Calculated properties

gold (Im3̄m, cubic) / rSCAN / DOS near E_F (about ±0.4 eV): 0.268 states/eV per atom
ordered AuBr₀.₅I₀.₅ (P4₂cm, tetragonal), atomically thin sheet, 2L / r²SCAN+D3(BJ) / calculated band gap E_g: 1.52 eV
Cd₅Mg₂STe₆ (Cm, monoclinic), neutral Cd vacancy (site 5 of 5), supercell size: 28 atoms, reference: pure elements / r²SCAN+D4 (remark: doubtful: it includes the strain energy of another functional's geometry) / formation energy: 3.35 eV
Ag₅Al (P4/mmm, tetragonal), neutral Al antisite on the Ag site (site 3 of 3), periodic cell with 24 atoms / r²SCAN / average outward displacement of the defect's nearest neighbors: -0.021 Å / maximum host-atom displacement: 0.031 Å